* monoclinic lutetium niobate [#13], Zr atom occupying a Lu lattice site: r2SCAN with HSE06 band edges (remark: further charges may be stable) emission bandwidth at 300 K for hole capture by a center of charge 0 0.61 eV
* La2Pd2O5 [P42/m], C on O's site, site 8k at 0.2 0.59 0.24: r2SCAN with HSE06 band edges emission FWHM at 300 K for electron capture in charge state +2 0.35 eV
* orthorhombic Mg2OSe [#59], Se vacancy: r2SCAN with HSE06 band edges emission FWHM at 300 K for electron capture in charge state +2 0.48 eV
* monoclinic GaAl2As3 [#9], O atom occupying an As lattice site, position 4a, x/a = 0.37, y/b = 0.25, z/c = 0.63: r2SCAN with HSE06 band edges (remark: further charges may be stable) emission bandwidth at 300 K for hole capture by a center of charge -1 0.46 eV